Calculated properties

Compound & Symmetry & Case & Method & Result & lab value \\
\hline
body-centered tetragonal zinc monoxide & - & (001) in-plane biaxial strain of +3%, no out-of-plane cell relaxation & r²SCAN & calculated smallest direct gap 1.099 eV & unstrained ZnO (hexagonal, P63mc): band gap 3.3 eV \\
ordered In$_{0.5}$AlGa$_{0.5}$O$_3$ & R3 & - & GGA-PBEsol & lowest optical phonon at the zone centre (negative if imaginary) 164.5 cm⁻¹ & - \\
In$_7$YN$_8$ & P4/mmm & - & PET-OMat-S (machine-learned potential) & bulk modulus 156 GPa & - \\
potassium tetrafluoroaurate(III) & I4/mcm & - & PBE+D3(BJ) & mean electron mass 3.12 electron masses & - \\